First-principles data

GeSbTa, (100) film, ≈7-Å-thick layer with the outermost Ta substituted by Nb, indices in the ordered crystal's lattice basis
functional: PBEsol+DMFT
computed band gap: 0.0 eV

MgTi2Rh3 (P4/mmm), neutral Ti vacancy, 24-atom cell
functional: hybrid DFT (HSE06)
density of states within about 0.4 eV of the Fermi level: 0.274 states/eV per atom

Ba<sub>2</sub>O<sub>6</sub>RuTi (Fm-3m, No. 225)
functional: DFT (r2SCAN)
spin polarisation near the Fermi level: -97.87 %
shear modulus (Hill average): 105.1 GPa
Young's modulus (Hill average): 264.7 GPa
elastic constant C11: 316.8 GPa
elastic constant C12: 116.9 GPa
elastic constant C44: 108.6 GPa

C<sub>5</sub>Ta<sub>3</sub>V<sub>2</sub>(100) (C2/m, No. 12), 17.7 Å slab
functional: SOGGA
density of states within about 0.2 eV of the Fermi level: 0.360 states/eV per atom

Ba6PtAu2Zn (R3), neutral Au vacancy (next to 6 Ba and 1 Pt), 30-atom cell
functional: DFT (r2SCAN)
mean outward shift of the defect site's first shell of neighbours: 0.029 Å
largest shift of a host atom: 0.089 Å

CuHfSi<sub>2</sub>(100) (P4/nmm, No. 129), 3.7 Å slab
functional: hybrid DFT (HSE06)
density of states within about 0.2 eV of the Fermi level: 0.259 states/eV per atom

CdGa<sub>2</sub>O<sub>4</sub> (P-42m, No. 111), zinc-for-gallium substitution (Zn<sub>Ga</sub>), site fraction 1/8
functional: r2SCAN+D3(BJ)
net spin moment of the cell: 1 μB
largest spin moment on one atom: 0.156 μB

Ni<sub>4</sub>Pd<sub>4</sub>Pt (I4/mmm, No. 139), gold-for-nickel substitution (Au<sub>Ni</sub>), site fraction 1/12
functional: SevenNet-0 (machine-learned potential)
substitution energy: 0.2 eV

Ge<sub>2</sub>MgSc<sub>2</sub>(100) (P4/mbm, No. 127), 13.9 Å slab
functional: DFT (LDA)
remark: doubtful: it includes the strain energy of another functional's geometry
surface energy: 1.6 J/m2

AsIn<sub>5</sub>Sb<sub>4</sub>(100) (Imm2, No. 44), 9.1 Å slab
functional: DFT (PBEsol)
computed smallest direct gap: 0.775 eV

filled skutterudite Ge<sub>12</sub>Pt<sub>4</sub>Th, neutral vacancy on the germanium sublattice (V<sub>Ge</sub>), periodic cell with 34 atoms
functional: hybrid DFT (HSE06)
density of states within about 0.4 eV of the Fermi level: 0.320 states/eV per atom

Mg2HgZnSe2S2 (C2)
functional: DFT (PBEsol)
longitudinal speed of sound in a polycrystal: 4.211 km/s
transverse speed of sound in a polycrystal: 2.010 km/s
elastic Debye temperature: 233.4 K